## Th₂Sn₃Bi₃ intermetallic (R3̄m, #166), 1 + 1 superlattice
GGA-PBEsol results
volume: 28 Å³/atom

## ordered GeS₀.₅Se₀.₅ (Cm, #8)
PET-MAD-S 1.6 (machine-learned potential) results
remark: doubtful: it relaxed to a cell whose proportions differ from the given one's by over 8%
energy of formation: -0.2 eV/atom